Simulation summary

| Compound | Space group | Theory | ε2^inter(3 eV) | ε2^inter(5 eV) |
|---|---|---|---|---|
| La2CoPtN | #123 | r²SCAN | 9.7 | 8.8 |